Computed values

When rhombohedral Mo3Ru3Co (R3m) is calculated with PET-OMat-S (machine-learned potential), the cell volume per atom is 14.3 Å³ per atom.

When rhombohedral Ge3Si3N8 (R3) (+1.6% equibiaxial strain in (0001), other strain components zero) is calculated with LDA, the effective mass of electrons is 0.37 m_0.

We ran WC on tetragonal RbNaH2 (P4/mmm) and found that its effective mass of electrons is 0.48 m_0.

We ran PBE on orthorhombic Li2TaNbO6 (Amm2) (remark: doubtful) and found that its effective mass of electrons is 2.75 m_0.

When cubic RbKCa2F6 (Fm-3m) (+3% strain applied along the [001] axis) is calculated with r²SCAN (remark: doubtful), the direction-averaged hole mass mh (harmonic mean) is 3.811 m_0.

We ran PBE on tetragonal BiVSi2S2 (P4mm) (lattice fixed to that of ScVSi2S2) and found that its density of electronic states g(E) within roughly 0.2 eV on either side of the Fermi level is 0.528 states/eV per atom.

We ran r²SCAN on rhombohedral TiSn3S8 (R-3m) and found that its length of lattice vector a is 7.371 angstrom, its lattice constant c is 17.49 angstrom, its crystal density is 3.998 g cm⁻³, its ⟨dNN⟩ is 2.511 angstrom, its minimum distance from Sn to its nearest neighbors is 2.570 angstrom and its longest Sn–neighbour distance in the first coordination sphere is 2.571 angstrom.

We ran WC on cubic NaNdZr2O6 (Fm-3m) (at a pressure of 20 GPa) and found that its total magnetic moment per atom is 0.30 μ_B/atom.